According to HSE06, BiAuOSe in P4/nmm, no. 129 (in the unit cell of AgBiOSe) has a calculated band gap of 0.52 eV. According to PBEsol, Sb7O5F11 in C2, no. 5 (at p = 2.5 GPa) has a lattice constant a of 13.50 Å, a lattice constant b of 5.301 Å, a lattice constant c of 8.888 Å, a density of 6.009 g/cm³, a mean distance to the nearest neighbour of 2.095 Å and a shortest distance from O to its first shell of neighbours of 2.045 Å. According to r2SCAN, SbGa3P4 in P3m1, no. 156 has a formation energy of -0.20 eV/atom. According to LDA, C5H5FBrN in P21/m, no. 11 has a calculated band gap of 2.26 eV. According to rVV10, C8H8OSe2 in P-1, no. 2 has a bulk modulus of 14 GPa. According to r2SCANh, BeSiSb2 in Pmm2, no. 25 (remark: doubtful: it includes the strain energy of another functional's geometry) has an energy relative to the I-42d order of 2.802 meV/atom. According to r2SCAN-L, HfCuPb in P63/mmc has a volume of 19.3 Å³/atom. At the r2SCAN level, In3Ga4P5As2 in R3m, no. 160 (-1.5% equibiaxial strain in (0001)) shows a calculated smallest direct gap of 0.626 eV. At the HSE06 level, CdCu8 in I4/mmm shows a density of states within about 0.2 eV of the Fermi level of 0.240 states/eV per atom. According to MACE-MPA-0 (machine-learned potential), SnAlCo4Zr4 in C2/m, no. 12 has a bulk modulus of 140 GPa. According to r2SCAN, Ga7Pd2Y3 in R-3m, no. 166 has a formation energy of -0.72 eV/atom. According to PET-OMat-S (machine-learned potential), BaSrAs in I4/mmm, no. 139 has a shear modulus (Hill average) of 18.56 GPa, a Young's modulus (Hill average) of 44.77 GPa, an elastic constant C11 of 46.77 GPa, an elastic constant C12 of 0.87 GPa, an elastic constant C13 of 17.28 GPa and an elastic constant C33 of 83.29 GPa.